DFT results

the study of doping limits (r2SCAN+rVV10, against HSE06's band edges) run on Cu2ZnSnTe3S [Cm] finished: n-type doping limit below the conduction-band bottom = 0.14 eV, p-type doping limit above the valence-band top = -0.22 eV